ordered Hg0.25Zn0.75Se (space group I-42m)
functional: PET-MAD-S 1.6 (machine-learned potential)
lowest optical-branch frequency at the BZ center (negative for an imaginary mode): 43.91 1/cm

Nb2Ti2C3 (space group C2/m)
functional: PBEsol
E_f: -0.79 eV atom⁻¹